First-principles data

## hexagonal BaGeZn (No. 194)
r2SCAN results
energy of formation: -0.6 eV per atom